DFT results

| Compound | Space group | System | Theory | Result |
|---|---|---|---|---|
| orthorhombic W2MoO9 | Cmmm | +2.25% (001) biaxial strain | DFT (LDA) | calculated VBM–CBM gap 0.00 eV |
| rhombohedral AgCuTa2O6 | R32 | under uniaxial strain of -0.5% in the [0001] direction | optB86b-vdW | calculated VBM–CBM gap 0.80 eV |
| cubic Ge5SiN8 | F-43m | under uniaxial strain of +1.5% in the [111] direction | HSE06@PBE | calculated VBM–CBM gap 3.07 eV |
| trigonal MgCdTe2 | P3m1 | - | DFT-r2SCAN | calculated Eg^dir 1.835 eV |